crystal, case, functional, remark, result
splitting of chemisorbed CH3CH2CH2CH into adsorbed CH3CH2CH2C and a hydrogen adatom on Si-terminated NbSi2(10-12), -, rev-vdW-DF2, not checked against measurements, ΔE_rxn (species adsorbed separately) -0.21 eV
decomposition of chemisorbed or physisorbed NCH2CHN to surface-bound NCHCHN and H on Al/Ni-terminated NiAl(110), -, r2SCAN+rVV10//rev-vdW-DF2, not checked against measurements, ΔE_rxn (species adsorbed separately) -0.12 eV
"H-containing amorphous SiBCN (8 at.% H, simulated as Si28B24N54C8H10)", "reaction Si-N + H2O → Si-OH + H-N of one molecule with one Si-N bond, one typical reaction site, bond length 1.74 Å, first shell of the attacked Si: 4 N, of the leaving N: 1 B and 2 Si at 116° and 121° to the bond", PBE0-D3(BJ) on r2SCAN+rVV10 geometries, the same calculation in r2SCAN+rVV10 missed its lab check on reaction energies; the glass is a bond-switching model; other bonds change too; this glass's gap and easiest reactions may be those of defects; the attacked bond doesn't fully break, E(product) − E(empty glass) − E(free molecule) 0.59 eV
bare Cu(111), "reaction SiMe2(nOct)(NMe2) → SiMe2(nOct)* + NMe2* (SiMe2(nOct)(NMe2) = (dimethylamino)dimethyl(octyl)silane), 1.48 nm² cell", r2SCAN+rVV10, not checked against measurements, "reaction energy before product desorption, relative to the separated reactants -1.25 eV"
the reaction CH3NH* → CH2NH* + H* on Co/Si-terminated CoSi2(110), -, rev-vdW-DF2, not checked against measurements, ΔE_rxn (species adsorbed separately) 0.48 eV
amorphous SiO2 with a surface OH concentration of 4.1 per nm², "reaction O-H* + (O)2Si(SiCl3)Cl* → (O)3Si(SiCl3)* + HCl (later ligand exchange; following O-H* + Si2Cl6 → O-Si(SiCl3)Cl2* + HCl and then O-H* + O-Si(SiCl3)Cl2* → (O)2Si(SiCl3)Cl* + HCl; the grafted Si is bonded to two O of the surface; SiCl3 = trichlorosilyl), 1.45 nm² surface cell", ωB97M-V//r2SCAN+rVV10, not checked against measurements; may be largely strain; one patch of a glass that a learned potential made, "reaction energy to the separated products 2.06 eV; reaction energy to the adsorbed products, before desorption 1.83 eV; desorption energy of the volatile product 0.23 eV"
the reaction Me-amd* + NH3* → HMe-amd* + NH2* on Rh(111), "HMe-amd: N,N'-dimethylacetamidine, Me-amd: N,N'-dimethylacetamidinate", RPBE//rev-vdW-DF2, not checked against measurements, ΔE_rxn (species adsorbed separately) 0.65 eV
SiF3* → SiF2* + F* step on ruthenium/silicon-terminated CsCl-type RuSi(110), -, optB88-vdW//rev-vdW-DF2, not checked against measurements, ΔE_rxn (species adsorbed separately) 0.55 eV
Ta(CH3O)3* → Ta(CH3O)2* + CH3O* on Al-terminated Al3Ta(110), -, rev-vdW-DF2, this method puts whole depositions too far uphill, ΔE_rxn (species adsorbed separately) 0.34 eV
adsorbate-free Si(001)-(2×1), "reaction SiH3CH3(g) → SiH2CH3* + H* (dissociative adsorption) at neighbouring atoms of two dimers in one row (bare Ge and bare Ge), 2.36 nm² surface cell", HSE06-D3(BJ)//r2SCAN+rVV10, "not checked against measurements; a state with two lone dangling bonds may have a lower, spin-polarized form", product energy referenced to the separated reactants -1.69 eV
glassy CaMgSi2O6, "reaction Ca-O + H2O → Ca-OH + H-O of one molecule with one Ca-O bond, avg. over 3 typical bond sites", rev-vdW-DF2 on r2SCAN+rVV10 geometries, the same calculation in r2SCAN+rVV10 missed its lab check on reaction energies; a learned potential made the glass; the search is unsure in glasses with a metal; many such bonds gave no path; at some sites the attacked bond doesn't fully break, E(product) − E(empty glass) − E(free molecule) 0.61 eV
bare W(110) surface, "reaction MoCl5 → MoCl4* + Cl* at a full inhibitor layer of 1-hexene (bound by BuCHCH2 → C6H11* + ½ H2; 3.4 per nm²), less one molecule per cell,, 1.48 nm² supercell", rev-vdW-DF2//r2SCAN+rVV10, "not checked against measurements; the inhibitors move aside, over an unknown barrier", "reaction energy before product desorption, relative to the separated reactants -2.42 eV"
CCCCC(ads) → CCCC(ads) + C(ads) on mixed-terminated (Al/Rh) RhAl(110), -, optB88-vdW//rev-vdW-DF2, not checked against measurements, ΔE_rxn (species adsorbed separately) 0.98 eV
the reaction SiBrI2* → SiBrI* + I* on Si-terminated TaSi2(10-12), -, optB88-vdW//rev-vdW-DF2, not checked against measurements; the surface itself rearranges, ΔE_rxn (species adsorbed separately) -0.37 eV
clean TiN(100), "reaction EtSH → SEt* + H* (by S-H scission, on the surface's metal atoms; EtSH = ethanethiol), 1.16 nm² supercell", optB88-vdW//r2SCAN+rVV10, not checked against measurements, "reaction energy before product desorption, relative to the separated reactants -1.13 eV"
the reaction CH3C(O)CHCHCHCHCH* + O* → CH2C(O)CHCHCHCHCH* + OH* on Mo(110), -, RPBE//rev-vdW-DF2, not checked against measurements, ΔE_rxn (species adsorbed separately) 0.67 eV